DFT results

## IrCo4 (C2/m)
mBEEF results
remark: doubtful: it includes the strain energy of another functional's geometry
formation energy from the elements: -0.03 eV atom⁻¹

## LaYTa2O8 (Cm), 2 + 2 superlattice
r²SCAN results
formation energy from the elements: -3.53 eV atom⁻¹

## NbS2H, nanosheet, two layers, turned 180°, S over S
r²SCAN+D3(BJ) results
theoretical energy gap: 2.32 eV

## Fe4MnCoPt2 (P-6m2), 1 + 1 superlattice
PBEsol results
remark: doubtful
theoretical energy gap: 0.00 eV

## Rh5Pb (Cmmm)
BEEF-vdW results
remark: doubtful: it includes the strain energy of another functional's geometry
formation energy from the elements: 0.08 eV atom⁻¹

## WNiRh (Amm2), 1 + 1 superlattice
PBEsol results
average volume per atom: 13.2 A^3/atom

## Cd3Zn3SeSTe4 (Pm), 1 + 1 superlattice
Stillinger-Weber (force field) results
Debye temperature derived from elastic moduli: 231.0 K

## LaCuZn2Ge (Imm2)
PBEsol results
formation energy from the elements: -0.46 eV atom⁻¹

## In2AsP (P4/mmm), 3 + 3 superlattice
HSE12 results
theoretical energy gap: 0.00 eV

## ScNi4Au (F-43m)
WC results
density of states N(E) averaged over approximately EF ± 0.4 eV: 1.175 states/eV per atom

## HfScGa4 (Pmma), 2 + 2 superlattice
PBEsol results
average volume per atom: 16.8 A^3/atom

## Pt2Pd2Ni2AlGa (Pmmm), 2 + 2 superlattice
HSE06 results
remark: doubtful: the cell isn't fully relaxed
average volume per atom: 13.9 A^3/atom

## CrSCl, sheet, two layers, turned 180°, Cl over Cl
HISS results
remark: doubtful
E_vac − E_VBM: 8.49 eV

## Y2NiRh (Pmmn), 2 + 2 superlattice
SevenNet-0 (machine-learned potential) results
formation energy from the elements: -0.56 eV atom⁻¹

## UNiP2 (P4/nmm)
PBEsol+SOC results
remark: doubtful
net spin moment: 0.19 Bohr magnetons per atom

## YLuGe2 (Pmma), 1 + 1 superlattice
HSEsol+SOC results
theoretical energy gap: 0.00 eV

## BaSrCaSnO (Pmm2), 2 + 2 superlattice
r²SCAN results
average distance from Ca to its 2 nearest neighbors: 2.489 angstrom

## KGdSe2 (R-3m)
mBEEF results
max. atomic spin moment ms: 6.846 μB

## 1T-ZrTe2
LDA results
density of states N(E) averaged over approximately EF ± 0.4 eV: 0.351 states/eV per atom

## rock-salt PbSe (Fm-3m)
r²SCANh results
theoretical energy gap: 1.02 eV
expt.: band gap = 0.28 eV (300 K, direct)

## CaBrCl (P-42_1m), 2 + 2 superlattice
PBEsol results
average volume per atom: 30.3 A^3/atom

## Pd3Se (Cmcm)
TASK results
theoretical energy gap: 0.00 eV

## InNbO4 (P2_12_12)
HSE06 results
cell length a: 4.811 angstrom
lattice constant b: 5.137 angstrom
lattice parameter c: 5.865 angstrom
mass density: 6.225 g/cc
average nearest-neighbor distance: 1.991 angstrom
average distance from In to its 4 nearest neighbors: 2.082 angstrom

## Co4Ag2AlSn (P4/mmm), 2 + 2 superlattice
r²SCAN results
remark: doubtful: it relaxed to a cell whose proportions differ from the given one's by over 8%
density of states N(E) averaged over approximately EF ± 0.4 eV: 0.579 states/eV per atom
spin polarization ratio near the Fermi energy: -39.76 %
max. atomic spin moment ms: 1.581 μB
element-resolved orbital moment for the most magnetic element: 0.081 μB